OH⁻ attack on SiH(SiH₃)₂-H (a cluster representing silicon) with Si–H cleavage in water, microsolvated by 3 extra waters, 1 mol/L etchant, associative route / ωB97M-V/SMD//B3LYP-D4 (remark: this method missed its lab check; in ωB97M-V/SMD it lies below a neighboring minimum, so is no barrier from that side) / G_rel of the 3rd TS (H transfer, T = 25 °C, zero at separated reactants) 56.2 kJ mol⁻¹
the aqueous cleavage of the Si-Si bond of Si(SiH3)F2-SiH3 (a cluster model of silicon) by F⁻ with NH4⁺, 3 further explicit waters, etchant at 1 mol/L, its parts already together, associative path / PBE0-D3(BJ)/SMD//B3LYP-D4 (remark: this method missed its lab check; in ωB97M-V/SMD it lies below a neighboring minimum, so is no barrier from that side) / Gibbs free energy of TS3 (2 H transfers) relative to the separated reactants at 25 °C 42.5 kJ mol⁻¹
aqueous Si-N bond-breaking etch reaction between two HF molecules and the Si(NH₂)₂F-NHSiH₃ cluster model of SiN_x, 1 M pre-complexed etchant, +3 explicit H2O, associative route / r2SCAN-D4/SMD//B3LYP-D4 (remark: this method missed its lab check; in ωB97M-V/SMD it lies below a neighboring minimum, so is no barrier from that side) / free energy of the Si–F bond-forming transition state TS3 relative to the isolated reactants at 25 °C -61.0 kJ mol⁻¹
the aqueous cleavage of the W-O bond of WO2(OH)-OWO2OH (a cluster model of WO3) by two HF, 3 further explicit waters, etchant at 1 mol/L, its parts already together, a path on which the metal first binds the new group / r2SCAN-D4/SMD//B3LYP-D4 (remark: this method missed its lab check; no saddle was found, so a constrained structure stands in for it; includes the metal's uptake of water; the metal may hold too few waters; forms with a further bridge, which can be much lower, were left out) / relative Gibbs energy of TS3 (W-O scission, 25 °C, separated reactants = 0) -3.6 kJ mol⁻¹
NbO(OH)₂-NHNbO(OH)₂ + H₂O₂ reaction (aq, Nb–N cleavage, O–O retained, cluster model of oxidized Nb nitride surface), 3 added explicit waters, c(etchant) = 1 mol/L, via initial addition of the new group to the metal / PBE0-D3(BJ)/SMD//B3LYP-D4 (remark: this method missed its lab check; no saddle was found, so a constrained structure stands in for it; in ωB97M-V/SMD it lies below a neighboring minimum, so is no barrier from that side; includes the metal's uptake of water; the metal may hold too few waters; forms with a further bridge, which can be much lower, were left out) / relative Gibbs energy of TS3 (Nb-N scission, 25 °C, separated reactants = 0) -33.4 kJ mol⁻¹
aqueous wet-etch step in which two HF together break the Ga-N bond of the GaN model Ga(OH)₂(H₂O)-NHGa(OH)₂(H₂O), via initial addition of the incoming ligand to the metal, 1 M etchant as a preformed complex, 3 added explicit waters / ωB97M-V/SMD//B3LYP-D4 (remark: this method missed its lab check; no saddle was found, so a constrained structure stands in for it; includes the metal's uptake of water; the metal may hold too few waters; forms with a further bridge, which can be much lower, were left out) / ΔG(isolated reactants → TS3) at 25 °C with Ga-N bond breaking and H transfer in TS3 4.1 kJ mol⁻¹
the aqueous cleavage of the Si-N bond of SiH3-NHSiH3 (a cluster model of hydrogen-rich nitride or polysilazane) by F⁻, 3 further explicit waters, etchant at 1 mol/L, associative path / PBE0-D3(BJ)/SMD//B3LYP-D4 (remark: this method missed its lab check; no saddle was found, so a constrained structure stands in for it) / relative Gibbs energy of TS3 (Si-N scission, 25 °C, separated reactants = 0) 76.1 kJ mol⁻¹
the aqueous cleavage of the Sb-O bond of Sb(OH)2-OSb(OH)2 (a cluster model of the native oxide of a III-V compound of Sb) by HCl, 3 further explicit waters, etchant at 1 mol/L, its parts already together, associative path / ωB97M-V/C-PCM//B3LYP-D4 (remark: this method missed its lab check; no saddle was found, so a constrained structure stands in for it) / relative Gibbs energy of TS3 (Sb-O scission, 25 °C, separated reactants = 0) 0.2 kJ mol⁻¹
HF₂⁻-mediated Y–O bond scission in the Y₂O₃ model cluster YF₂(H₂O)-OY(OH)₂(H₂O) in water, 3 added explicit waters, c(etchant) = 1 mol/L, via initial addition of the new group to the metal / r2SCAN-D4/SMD//B3LYP-D4 (remark: this method missed its lab check; in ωB97M-V/SMD it lies below a neighboring minimum, so is no barrier from that side; includes the metal's uptake of water; the metal may hold too few waters; forms with a further bridge, which can be much lower, were left out) / relative Gibbs energy of TS3 (Y-O scission, 25 °C, separated reactants = 0) -104.1 kJ mol⁻¹
aqueous cleavage of the Si-Si bond of SiH(OH)-SiH2 in the ring SiH(OH)(SiH2)3 (a cluster model of amorphous silicon) by HF, microsolvated by 3 extra waters, 1 mol/L etchant, associative route / LC-ωPBE-D3(BJ)/SMD//B3LYP-D4 (remark: this method missed its lab check; in ωB97M-V/SMD it lies below a neighboring minimum, so is no barrier from that side) / G_rel of the 3rd TS (H transfer, T = 25 °C, zero at separated reactants) 23.6 kJ mol⁻¹
the aqueous cleavage of the Si-N bond of SiF3-NHSiH3 (a cluster model of silicon nitride) by H2SO4, 3 further explicit waters, etchant at 1 mol/L, its parts already together, associative path / PBE0-D3(BJ)/SMD//B3LYP-D4 (remark: this method missed its lab check; no saddle was found, so a constrained structure stands in for it) / relative Gibbs energy of TS3 (Si-N scission, 25 °C, separated reactants = 0) 30.6 kJ mol⁻¹
Si–N bond cleavage in Si(CH₂SiH₃)(OH)₂-NHSiH₃ (a cluster model of SiCN) by F⁻ in aqueous solution, microsolvated by 3 extra waters, 1 mol/L etchant, associative route / ωB97M-V/C-PCM//B3LYP-D4 (remark: this method missed its lab check; in ωB97M-V/SMD it lies below a neighboring minimum, so is no barrier from that side) / ΔG(isolated reactants → TS3) at 25 °C with Si-N bond breaking and H transfer in TS3 56.9 kJ mol⁻¹